* bare GaN(0001)-2×2 surface with Ga adatoms, neutral P atom on N's site, cell cross-section 1.05 nm² parallel to the surface: rev-vdW-DF2//r2SCAN+rVV10 (remark: r2SCAN+rVV10 missed its lab check; includes a rearrangement of the surface) segregation energy from the sixth atomic layer to the fourth atomic layer (negative if favourable) -0.41 eV
* zinc-blende aluminum arsenide, substitutional rhodium impurity at the aluminum site (RhAl): DD-RSH-CAM (remark: less sure for a partly filled d or f shell; a charge may not be stable) transition level above valence band (-1/-2) 2.15 eV, transition level below conduction band (-1/-2) 0.09 eV
* non-crystalline SrTiO3, reaction Sr-O + H2O → Sr-OH + H-O of one molecule with one Sr-O bond, one 2.76 Å bond, chosen for its low-lying saddle point, between the attacked Sr (bonded to 7 O) and the leaving O (bonded to 2 Ti and 2 Sr, at 93°, 95° and 135° to the bond): r2SCAN+rVV10 (remark: a learned potential made the glass; other bonds change too) zero-point correction to the energy of the molecule beside the bond before it reacts (relative to the free gas and the empty glass) 0.10 eV
* amorphous Ga-Zn oxide (Ga:Zn = 1:5), Zn atom (bonded to 3 O and 1 H; to 3 O without the defect; 2.11 Å from the defect) at an O vacancy holding two H (charge 0; as two H on metals; the missing O was bonded to 4 Zn; nearest metals Zn at 1.7 Å, Zn at 1.8 Å, Zn at 2.8 Å, Zn at 2.9 Å and Zn at 3.7 Å): LAK on r2SCAN geometries (remark: such values missed their lab check; a learned potential made the glass) quadrupole coupling C_Q of ⁶⁷Zn 45.6 MHz
* Ti(OiPr)4 adsorbed on bare cubic TaN(100), distorted, undissociated, 0.65 molecules/nm²: vdW-DF2 (remark: the same calculation in r2SCAN+rVV10 missed its lab check; the clean slab has a lower form in this method; the thin slab distorts; the surface is metastable, as it has a lower form) adsorption energy (negative if bound) -3.70 eV
* the reaction Ru(acac)2* + O* → Ru(CH3C(O)CHC(CH2)O)(acac)* + OH* on Ru(10-11), acac: acetylacetonate: harmonic transition-state theory on optB88-vdW//rev-vdW-DF2 (remark: the same calculation in rev-vdW-DF2 missed its lab check on barriers) log10 of the forward rate constant in s⁻¹ (200 °C, per site at unit coverages) 2.0, log10 of the forward rate constant in s⁻¹ (300 °C, per site at unit coverages) 3.7, log10 of the forward rate constant in s⁻¹ (400 °C, per site at unit coverages) 5.0, log10 of the backward rate constant in s⁻¹ (300 °C, per site at unit coverages) 3.5
* clean tungsten (110) surface, reaction WCl5 → WCl5* (between the inhibitors) at a full inhibitor layer of bis(dimethylamino)dimethylsilane (bound by SiMe2(NMe2)2 → SiC4H12N* + C2H6N*; 1.3 per nm²), surface cell area 1.48 nm², p = 10 Pa: transition-state theory on optB88-vdW//r2SCAN+rVV10 (remark: not checked against measurements; from a constrained structure, not a true saddle; the adsorbed precursor is ionized, so this holds only at about one per cell; the top may be a constrained point on the way into the layer; with estimated vibrations) log10 of the rate constant of the reaction from the adsorbed state in s⁻¹ (400 °C) 9.9
* SiBr2I⁻ + Br dissociation channel of electron attachment to an isolated SiBr3I molecule: r2SCAN-D4//ωB97X-D3(BJ) (remark: not checked against measurements) thermochemical threshold energy at 0 K 0.63 eV
* isolated neutral I–Bi diatomic system, lowest-energy electronic solution found, vs. two non-interacting atoms: scalar-relativistic ωB97M-V (remark: not checked against measurements; lacks spin-orbit coupling, which matters here) interaction energy (1.2 Å apart) 169.0 eV, interaction energy (1.3 Å apart) 113.7 eV, interaction energy (1.4 Å apart) 77.45 eV, interaction energy (1.5 Å apart) 53.04 eV, interaction energy (1.6 Å apart) 36.20 eV, interaction energy (1.8 Å apart) 16.06 eV
* vacant O site in a stack of non-crystalline Al2O3 between Mo(110) contacts, interface 1, a-Al2O3 side, 8.9 Å from the electrode's surface plane, site bonded to 3 Al, 8.9×10¹³ /cm²: HSE06 (remark: one site in one model) charge state at the electrode's Fermi level 0.00 e, shortest distance across the vacancy, Al-Al 2.67 Å
* aqueous-phase rupture of the Si–O linkage in Si(OSiH3)3-OH, a cluster mimicking SiO2, by a pair of HF molecules, reactants plus 3 explicit H2O, preformed etchant complex conc. 1 M, associative mechanism, alt. to lowest path found: LC-ωPBE-D3(BJ)/SMD//B3LYP-D4 (remark: this method missed its lab check) Gibbs energy barrier at 25 °C (largest rise from the reactants or any minimum reached first) 70.7 kJ/mol
* Pbcn-phase HfO2 with Ti substituting 6.25% of the cations, on a (001) polar-phase template at -1% epitaxial strain, in its own energetically favored orientation, one Hf30Ti2O64 quasirandom configuration: HSE06 on r2SCAN+rVV10 geometries (remark: not checked against measurements) highest filled level relative to the polar Pca21 film's (aligned at the anions) -0.38 eV, lowest empty level relative to the polar Pca21 film's (aligned at the anions) 0.16 eV
* reaction Sc(acac)3* → Sc(acac)2* + acac* on Al/Sc-terminated Al3Sc(111), acac: acetylacetonate: optB88-vdW//rev-vdW-DF2 (remark: the same calculation in rev-vdW-DF2 missed its lab check; DFT didn't follow the whole path) activation barrier from the adsorbed reactant 0.58 eV, energy of the transition state relative to the gas-phase reactant -2.57 eV
* C2H2(ads) on Rh(211): detailed balance with unit sticking on RPBE//rev-vdW-DF2 (remark: the same calculation in rev-vdW-DF2 missed its lab check on binding energies) log10 of the desorption rate constant in s⁻¹ (200 °C) -6.4, log10 of the desorption rate constant in s⁻¹ (300 °C) -2.3, log10 of the desorption rate constant in s⁻¹ (400 °C) 0.5
* the aqueous equilibrium [Ru(C3H2O4)(H2O)4]⁺ + C3H2O4²⁻ ⇌ [Ru(C3H2O4)2(H2O)2]⁻ + 2 H2O, ligand, in any protonation state: malonate: LC-ωPBE-D3(BJ)/SMD//B3LYP-D4 with no outer waters (remark: the same calculation in ωB97M-V/SMD missed its lab check; the method's mean absolute error on like measurements is 8.8 log units) log10 of the binding constant at 25 °C 21.7
* Si(CF3)⁻ + F dissociation channel of isolated Si(CF3)F⁻: ωB97M-V//ωB97X-D3(BJ) (remark: not checked against measurements) dissociation energy at 0 K 5.85 eV
* bare Mo(110), bis(tert-butylimido)bis(dimethylamido)molybdenum adsorbed on a full inhibitor layer of acetylacetone (enol) (bound by Hacac → C5H7O2* + ½ H2; 3.3 per nm²), 1.54 nm² cell, gas at 10 Pa: transition-state theory on rev-vdW-DF2//r2SCAN+rVV10 (remark: not checked against measurements; with estimated vibrations) log10 of the equilibrium fractional coverage by the intact molecule, ignoring reactions (250 °C) -10.5
* *Ir(CH2CHCH2)(CO)3 → *Ir(CH2CCH2)(CO)3 + *H over Ir(211): harmonic transition-state theory on optB88-vdW//rev-vdW-DF2 (remark: the same calculation in rev-vdW-DF2 missed its lab check on barriers; it probably has a faster way to split) log10 of the forward rate constant in s⁻¹ (200 °C) 13.0, log10 of the forward rate constant in s⁻¹ (300 °C) 13.1, log10 of the forward rate constant in s⁻¹ (400 °C) 13.1, log10 of the backward rate constant in s⁻¹ (300 °C, per site at unit coverages) 2.3, log10 of the reaction probability per collision from the gas (300 °C) 0.0
* acidic hydrolysis of [PH(O)2-F]⁻ at the P-F bond by H3O⁺(aq), 1 M etchant, 3 more waters treated explicitly, associative channel: LC-ωPBE-D3(BJ)/SMD//B3LYP-D4 (remark: this method missed its lab check; the change with temperature is unreliable; probably too high, as the hydronium must stay beside the bond) log10 of the Eyring rate per bond in s⁻¹ (80 °C, 1 mol/L of etchant) -1.8, log10 of the Eyring rate per bond in s⁻¹ (160 °C, 1 mol/L of etchant) -0.9
* HfO2:Gd,Si (P21/c monoclinic), Gd on 12.5% and Si on 6.25% of cation sites, compensating vacancies on 3.12% of O sites, cell and ions relaxed to zero stress, single Hf26Gd4Si2O62 SQS cell: r2SCAN+rVV10 (remark: not checked against measurements) mean optical permittivity 4.34
* gaseous InCl2(StBu), name: (tert-butanethiolato)dichloroindium: ωB97M-V//ωB97X-D3(BJ) (remark: not checked against measurements) vertical ionization energy 9.41 eV, adiabatic ionization energy 8.93 eV, vertical electron affinity 0.54 eV, adiabatic electron affinity 1.94 eV, anion vertical detachment energy 3.07 eV
* amorphous In-Ga-Zn oxide (In:Ga:Zn = 1:1:2), Ga atom (bonded to 4 O at 1.81 to 1.89 Å) (the higher in coupling of 2 such), defect-free, quenched sample 1: HSE06 on r2SCAN geometries (remark: such values missed their lab check; a learned potential made the glass) quadrupole coupling C_Q of ⁷¹Ga 22.2 MHz
* hydroxylated monoclinic ZrO2(-111) facet bearing 4.5 bridging OH groups per square nanometer, reaction O-H* + MoCp2H2 → O-MoH2(C5H5)* + CpH (MoCp2H2 = bis(cyclopentadienyl)dihydridomolybdenum), cell footprint 1.33 nm²: ωB97M-V//r2SCAN+rVV10 (remark: r2SCAN+rVV10 missed its lab check on barriers; includes a rearrangement of the surface; its electronic state is in doubt) activation barrier (from the adsorbed state) 2.07 eV
* clean (-111) face of HfO2 in the monoclinic phase, C atom (bonded to 3 H and Si; one of 2 alike) of intact adsorbed SiMe2(NMe2)2, at a coverage of 0.76/nm²: HSE06 ΔSCF on r2SCAN+rVV10 geometries (remark: not checked against measurements; at best metastable, as a reacted form is lower) core-level C 1s binding-energy shift (relative to C bonded to 3 H and Si in gaseous SiMe2(NMe2)2) 0.00 eV